Calculated properties

We ran r²SCAN on HSE06 geometries on P on Si's site next to a vacancy of C in 4H-SiC [P63mc] (4H polytype, charge 0, spin 1/2, on the quasi-cubic site of C and the quasi-cubic site of Si, about Cs symmetry) and found that its net spin on all the C atoms is 0.29 electrons, its net spin on all the P atoms is 0.03 electrons and its net spin on all the Si atoms is 0.68 electrons.